Computed values

rev-vdW-DF2//r2SCAN+rVV10 run on mono-H-terminated Si(111), one H per top-layer Si, etch step (*Si)GeBr3 + H(g) → *Si• + GeHBr3(g) (H• breaking the last Ge-Si back bond, from the Ge side), A = 1.15 nm² per surface cell (remark: not checked against measurements) finished: adsorption energy before reaction (negative if bound) = -0.05 eV, reaction energy (from the separated reactants to the separated products) = -0.54 eV
HSE06-D3(BJ)//r2SCAN+rVV10 with a CCSD(T) cluster correction run on amorphous SiO2 with 4.1 OH per nm², etch step (*O)3SiF + SF4(g) → (*O)2SiF2 + *OSF3 (SF4 breaking the Si-O back bond), at the Si that starts bonded to F at 1.58, O at 1.60, O at 1.61 and O at 1.63 Å, whose 1.60 Å bond breaks, 1.45 nm² cell (remark: not checked against measurements; one patch of a glass that a learned potential made; one site of one small amorphous model; the reference surface relaxed to a lower form; the surface is metastable, as it has a lower form) finished: adsorption energy before reaction (negative if bound) = -0.51 eV, reaction energy (from the separated reactants to the product) = 0.28 eV